DFT results

compound & symmetry & case & theory & remark & result \\
\hline
tetragonal ordered Ga0.2Al0.8P & #119 & +1% biaxial strain parallel to (001) & GFN1-xTB (tight binding) & - & E(ε) − E(0) 1.296 meV per atom; average in-plane normal stress (+ tensile, − compressive) 0.960 GPa \\
cubic strontium hexaboride (SrB6) & #221 & uniaxially strained by -0.8% along [110] & vdW-DF-C09 & - & E(ε) − E(0) 0.423 meV per atom; uniaxial stress (tension positive) -1.581 GPa \\
orthorhombic CuNiV & #44 & uniaxially strained by -1.5% along [001] & r²SCAN & doubtful: it includes the strain energy of another functional's geometry & E(ε) − E(0) 3.138 meV per atom \\
trigonal S4Se2Sn3 & #156 & +2.4% biaxial strain parallel to (0001) & LDA & doubtful: it includes the strain energy of another functional's geometry & E(ε) − E(0) 17.30 meV per atom \\
orthorhombic FeMn3NiPd3 & #44 & under uniaxial strain of +3% in the [100] direction, other dimensions fixed & PET-OMat-S (machine-learned potential) & not the ground state & E(ε) − E(0) 6.227 meV per atom; uniaxial stress (tension positive) 4.605 GPa \\
trigonal ordered CdS0.5Se0.5 & #156 & uniaxially strained by +1% along [0001] & Stillinger-Weber (force field) & - & E(ε) − E(0) 0.804 meV per atom; uniaxial stress (tension positive) 0.983 GPa \\
monoclinic hafnium oxide & #14 & -0.5% biaxial strain parallel to (100) & MACE-MPA-0 (machine-learned potential) & - & E(ε) − E(0) 0.740 meV per atom; average in-plane normal stress (+ tensile, − compressive) -2.032 GPa \\
tetragonal Pb4Se5Sn & #139 & +2.4% biaxial strain parallel to (001) & SevenNet-l3i5 (machine-learned potential) & - & E(ε) − E(0) 11.24 meV per atom; average in-plane normal stress (+ tensile, − compressive) 2.381 GPa \\